At the DFT-r2SCAN level, Y6Ge3SeS2 (C2/m, no. 12) shows a main component V_zz of the EFG tensor at Se of -3.62 ×10²¹ V/m², a selenium electric field gradient (EFG) asymmetry parameter of 0.32, a main component V_zz of the EFG tensor at S of -1.61 ×10²¹ V/m², a sulfur electric field gradient (EFG) asymmetry parameter of 0.17, a size of the S NMR quadrupolar coupling C_Q of 2.71 MHz and a highest ν_NQR(S) of 1.36 MHz.
According to DFT-r2SCAN, Li2PbHfF8 (I-4) has a main component V_zz of the EFG tensor at Pb of -3.01 ×10²¹ V/m², a lead electric field gradient (EFG) asymmetry parameter of 0.00, a main component V_zz of the EFG tensor at Hf of 1.32 ×10²¹ V/m², a hafnium electric field gradient (EFG) asymmetry parameter of 0.00, a size of the Hf NMR quadrupolar coupling C_Q of 108 MHz and a highest ν_NQR(Hf) of 23.1 MHz.
According to DFT-r2SCAN, CoAl2Si2 (C2/m, no. 12) has a main component V_zz of the EFG tensor at Co of 1.78 ×10²¹ V/m², a cobalt electric field gradient (EFG) asymmetry parameter of 0.03, a size of the Co NMR quadrupolar coupling C_Q of 18.1 MHz and a highest ν_NQR(Co) of 3.88 MHz.
At the DFT-r2SCAN level, fluor-topaz (Al2SiO4F2) shows a main component V_zz of the EFG tensor at Al of -0.51 ×10²¹ V/m², an aluminum electric field gradient (EFG) asymmetry parameter of 0.23, a size of the Al NMR quadrupolar coupling C_Q of 1.79 MHz, a highest ν_NQR(Al) of 0.532 MHz, a main component V_zz of the EFG tensor at Si of 0.66 ×10²¹ V/m² and a silicon electric field gradient (EFG) asymmetry parameter of 0.97.
According to DFT-r2SCAN, SrPdAgGa2 (I-4m2, no. 119) has a main component V_zz of the EFG tensor at Sr of -1.76 ×10²¹ V/m², a strontium electric field gradient (EFG) asymmetry parameter of 0.00, a size of the Sr NMR quadrupolar coupling C_Q of 12.9 MHz, a highest ν_NQR(Sr) of 2.16 MHz, a main component V_zz of the EFG tensor at Pd of 5.42 ×10²¹ V/m² and a palladium electric field gradient (EFG) asymmetry parameter of 0.00.
At the r2SCAN+rVV10 level, C12H14FeN2O2S2 (P-1, no. 2) shows a main component V_zz of the EFG tensor at Fe of 4.32 ×10²¹ V/m² and an iron electric field gradient (EFG) asymmetry parameter of 0.24.
At the r2SCAN+rVV10 level, NaPb2ScCl8 (P2/m, no. 10) shows a main component V_zz of the EFG tensor at Sc of -0.53 ×10²¹ V/m², a scandium electric field gradient (EFG) asymmetry parameter of 0.61, a size of the Sc NMR quadrupolar coupling C_Q of 2.84 MHz and a highest ν_NQR(Sc) of 0.585 MHz.
At the DFT-r2SCAN level, Ta4CoSi (P4/mcc, no. 124) shows a main component V_zz of the EFG tensor at Ta of 11.5 ×10²¹ V/m², a tantalum electric field gradient (EFG) asymmetry parameter of 0.23, a size of the Ta NMR quadrupolar coupling C_Q of 880 MHz, a highest ν_NQR(Ta) of 188 MHz, a main component V_zz of the EFG tensor at Co of 2.66 ×10²¹ V/m² and a cobalt electric field gradient (EFG) asymmetry parameter of 0.00.
At the DFT-r2SCAN level, CaZnSi2O6 clinopyroxene shows a main component V_zz of the EFG tensor at Ca of 4.10 ×10²¹ V/m², a calcium electric field gradient (EFG) asymmetry parameter of 0.79, a size of the Ca NMR quadrupolar coupling C_Q of 4.05 MHz, a highest ν_NQR(Ca) of 0.809 MHz, a main component V_zz of the EFG tensor at Zn of -1.31 ×10²¹ V/m² and a zinc electric field gradient (EFG) asymmetry parameter of 0.78.
According to r2SCAN+rVV10, C4H8Cl4O2Re (C2/c, no. 15) has a main component V_zz of the EFG tensor at Re of 17.0 ×10²¹ V/m², a rhenium electric field gradient (EFG) asymmetry parameter of 0.07, a size of the Re NMR quadrupolar coupling C_Q of 799 MHz and a highest ν_NQR(Re) of 239 MHz.
At the DFT-r2SCAN level, VW4Mo2 (P-1, no. 2) shows a main component V_zz of the EFG tensor at V of 0.95 ×10²¹ V/m², a vanadium electric field gradient (EFG) asymmetry parameter of 0.71, a size of the V NMR quadrupolar coupling C_Q of 1.19 MHz, a highest ν_NQR(V) of 0.242 MHz, a main component V_zz of the EFG tensor at Mo of -1.00 ×10²¹ V/m² and a molybdenum electric field gradient (EFG) asymmetry parameter of 0.41.
According to r2SCAN+U, CaGaNpCl6 (P-31c, no. 163) has a main component V_zz of the EFG tensor at Ca of 0.71 ×10²¹ V/m², a calcium electric field gradient (EFG) asymmetry parameter of 0.00, a size of the Ca NMR quadrupolar coupling C_Q of 0.702 MHz, a highest ν_NQR(Ca) of 0.150 MHz, a main component V_zz of the EFG tensor at Ga of 0.26 ×10²¹ V/m² and a gallium electric field gradient (EFG) asymmetry parameter of 0.00.